Within r2SCAN+D3(BJ), Vac_{Ga} (q = 0) (site 3 of 8) in trigonal Ga8TeSe6S in P3m1 (pure-element reservoirs, 48-atom supercell) is found to have a formation enthalpy of 1.52 eV. Within DFT-LDA, the (110) surface of InGaSb2 in Pmn21 (8.7 Å film) is found to have an IP of 4.82 eV. Vac_{Hf} (q = 0) (site 3 of 4) in trigonal Hf4Se7Te in P3m1 (36 atoms/cell) was studied in rVV10, where its DOS within ~0.4 eV of E_F equals 0.352 states/eV per atom. Al4GaN3As2 in P1 was studied in MS-PBEl (remark: doubtful), where its directionally averaged hole effective mass (harmonic mean) equals 1.466 mₑ. The (110) facet of orthorhombic MoAs2 in Cmc21 (9.3 Å thick film) was studied in WC (remark: doubtful: it includes the strain energy of another functional's geometry), where its specific surface energy equals 1.68 J/m^2. Within MACE-MPA-0 (machine-learned potential), the (11-20) facet of rhombohedral Ni2CoSr in R-3m (4.0 Å thick film) is found to have a specific surface energy of 1.24 J/m^2. Within DFT (PBEsol), the (010) facet of monoclinic WSb2S in C2/m (4.8 Å thick film) is found to have an IP of 4.21 eV. The (11-20) facet of hexagonal MoWGe2 in P-6m2 (11.1 Å thick film) was studied in HSE06 hybrid DFT, where its work function equals 4.53 eV. Within r2SCAN meta-GGA, the (10-10) facet of hexagonal Cu3Pd in P63/mmc (9.0 Å thick film) is found to have a DOS within ~0.2 eV of E_F of 0.273 states/eV per atom. An ultrathin sheet of rhombohedral TeSe2 in R-3m (2-layer slab) was studied in rVV10, where its energy of cleavage equals 0.42 J/m^2. A neutral Al vacancy (next to 4 Pt) in Pt2CuAl3 in P-4m2 (24-atom cell, from the pure elements) was studied in r2SCAN meta-GGA, where its formation enthalpy equals 2.47 eV. Ce_{Th} in monoclinic ThCaRb2Se4 in P2/m (substitution level 1/4) was studied in mBEEF (remark: doubtful: it includes the strain energy of another functional's geometry), where its ΔE_sub equals 0.55 eV.